Calculated properties

When a freestanding sheet of TaWS2Se2 is calculated with hybrid DFT (HSE06) (remark: doubtful), the work function is 6.0 eV.